First-principles data

* CsCl-type ruthenium monosilicide, substitutional Pd impurity at the Ru site (PdRu), 12.5% Pd: AM05 density of states within about 0.4 eV of the Fermi level 0.358 states/eV per atom
* Si$_7$C (#38), substitutional Mg impurity at the Si site (MgSi) (site 5 of 5), 1 in 28: GGA-PBE density of states within about 0.4 eV of the Fermi level 0.150 states/eV per atom
* SnMn$_2$W (#225), substitutional Ti impurity at the W site (TiW), 12.5% Ti: DFT-LDA (remark: doubtful) density of states within about 0.4 eV of the Fermi level 0.631 states/eV per atom
* RhCo (R-3m): GGA-PBEsol density of states within about 0.4 eV of the Fermi level 1.434 states/eV per atom, spin polarisation near the Fermi level -19.98 %, largest spin moment on one atom 1.725 μB
* ordered W$_{0.5}$Mo$_{0.5}$N (#194), neutral Mo-on-W antisite (MoW), 32-atom cell: GGA-PBEsol density of states within about 0.4 eV of the Fermi level 0.389 states/eV per atom
* ordered Ge$_{0.5}$Si$_{4.5}$C (#6), neutral interstitial Cu ($\mathrm{Cu_{i}}$), 24-atom cell: GGA-PBE density of states within about 0.4 eV of the Fermi level 0.138 states/eV per atom
* ordered PtS$_{0.2}$SeTe$_{0.8}$ (#8), substitutional Sb impurity at the Pt site (SbPt) (next to 2 Se and 4 Te), 20% Sb: r2SCAN+rVV10 (remark: doubtful: it relaxed to a cell whose proportions differ from the given one's by over 8%) density of states within about 0.4 eV of the Fermi level 0.280 states/eV per atom
* AgAu$_2$ (#164), neutral interstitial O ($\mathrm{O_{i}}$), 27-atom cell: DFT-LDA density of states within about 0.4 eV of the Fermi level 0.312 states/eV per atom
* Al$_3$Ga$_4$BN$_4$As$_4$ (#156), substitutional Sb impurity at the As site (SbAs) (next to 3 Al and 1 Ga), 1 in 8: DFT-LDA density of states within about 0.4 eV of the Fermi level 0.152 states/eV per atom
* ReNbSi (#189), substitutional Hf impurity at the Nb site (HfNb), 16.7% Hf: AM05 density of states within about 0.4 eV of the Fermi level 0.499 states/eV per atom
* CuZrSiAs (#129), substitutional Ga impurity at the Si site (GaSi), 25% Ga: GGA-PBE density of states within about 0.4 eV of the Fermi level 0.213 states/eV per atom
* ZnAuP$_3$ (#12), substitutional Al impurity at the Zn site (AlZn), 25% Al: vdW-DF-C09 density of states within about 0.4 eV of the Fermi level 0.262 states/eV per atom
* La$_2$Mg$_{17}$ (#194), neutral vacant La site (VLa) (18-fold site), 38-atom cell: GGA-PBE density of states within about 0.4 eV of the Fermi level 0.473 states/eV per atom
* WTa$_2$Si$_6$ (#21), substitutional Sn impurity at the Si site (SnSi) (next to 9 Si, 2 Ta and 3 W), 16.7% Sn: r2SCAN meta-GGA density of states within about 0.4 eV of the Fermi level 0.242 states/eV per atom
* Co3S4 (I41/amd), neutral N interstitial, 28-atom cell: r2SCAN meta-GGA density of states within about 0.4 eV of the Fermi level 0.575 states/eV per atom
* TaMoN2 (P-3m1), C substituting for N, 25% C: SCAN density of states within about 0.4 eV of the Fermi level 0.304 states/eV per atom
* Si$_4$Ge$_3$C (#215), neutral Ge-on-C antisite (GeC), 64-atom cell: r2SCAN meta-GGA density of states within about 0.4 eV of the Fermi level 0.046 states/eV per atom
* Ge$_2$Si$_3$C$_3$Sn$_2$ (#160), substitutional Bi impurity at the Sn site (BiSn) (3-fold site), 1 in 8: GGA-PBE density of states within about 0.4 eV of the Fermi level 0.126 states/eV per atom
* InPtLa (#189): DFT-LDA density of states within about 0.4 eV of the Fermi level 0.673 states/eV per atom
* Hf$_4$CN$_2$ (#119), neutral vacant Hf site (VHf) (5-fold site), 35-atom cell: r2SCAN+rVV10 density of states within about 0.4 eV of the Fermi level 0.424 states/eV per atom
* PdSe (palladium(II) selenide) (#164), substitutional Au impurity at the Pd site (AuPd), 1 in 18: GGA-PBE density of states within about 0.4 eV of the Fermi level 0.563 states/eV per atom
* ZrAl3-type Pd3Tl (I4/mmm): rSCAN density of states within about 0.4 eV of the Fermi level 0.394 states/eV per atom
* Mg3Ag4In (R-3m): r2SCAN meta-GGA density of states within about 0.4 eV of the Fermi level 0.248 states/eV per atom
* Pt2GeSi (Pmn21), Ga substituting for Ge, 25% Ga: WC density of states within about 0.4 eV of the Fermi level 0.243 states/eV per atom